DFT results

Compound & Space group & System & Theory & Remark & Result \\
\hline
gas-phase ion-pair formation e⁻ + AlMe(OEt) → Al(OEt)⁺ + CH3⁻ + e⁻ & - & - & CCSD(T)//ωB97X-D3(BJ) & not checked against measurements & thermochemical threshold energy at 0 K 9.93 eV \\
cubic BN & F$\bar{4}$3m & substitutional Y on the B site, neutral & DFT-PBEsol & from a small supercell, whose images affect the defect strongly & distance from Y to N (the 4 nearest N) 1.96 Å; stretching force constant between Y and N (the 4 nearest N) 26.7 eV/Å² \\
amorphous InGaZnO4 of low density (5.53 g/cm³) & - & Zn atom (bonded to 5 O at 1.90 to 2.18 Å), defect-free, quenched sample 6 & HSE06 on r2SCAN geometries & such values missed their lab check; a learned potential made the glass & quadrupole coupling C_Q of ⁶⁷Zn -11.0 MHz \\
reaction Ru(hfac)(CO)2* → Ru(hfac)(CO)* + CO* on Ru(0001) & - & hfac: hexafluoroacetylacetonate & r2SCAN+rVV10//rev-vdW-DF2 & this method puts whole depositions too far uphill & reaction energy (each species adsorbed separately) 0.12 eV \\
pristine (100) facet of NbN & - & recoil ejection of N from the surface, kick along the outward normal to the N atom, which has 5 N-Nb bonds to the surface and is outermost, 0.78 nm² cell at 0 K, one trajectory after a recoil of 7.93 eV & r2SCAN molecular dynamics & - & rise of the N (at 5.23 fs) 0.54 Å; rise of the N (at 10.97 fs) 1.07 Å; rise of the N (at 16.76 fs) 1.51 Å; rise of the N (at 26.43 fs) 2.03 Å; rise of the N (at 40.92 fs) 2.55 Å; rise of the N (at 57.76 fs) 3.02 Å \\
gaseous Si(CH3)(OSiH3)2(OSiCl2(CH2CH2CH3)) & - & - & ωB97X-D3(BJ) & - & dipole moment 2.05 D \\
cubic AlAs & F$\bar{4}$3m & γ-line for a rigid shift of 1/2[1$\bar{1}$0] on the (111) plane, in the shuffle set, with 10×10²⁰ free holes per cm³ & HSE06 on r2SCAN geometries & not checked against measurements & unstable stacking fault energy (also relaxed sideways) 1046 mJ/m² \\
cubic Rh & Fm$\bar{3}$m & decohesion at a (111) layer of beryllium atoms substituting for rhodium, 4.0 Be per nm² or 1 per 4 primitive cells of the plane, neutral cell, cut between atomic planes 2.19 Å apart & r2SCAN+rVV10 on r2SCAN geometries & the same calculation in r2SCAN missed its lab check & change in the relaxed work of separation per Be atom (its segregation energy from the crystal to the new surface, negative if it embrittles) -0.17 eV; relative change in the relaxed work of separation (from the pure crystal's) -2.1 % \\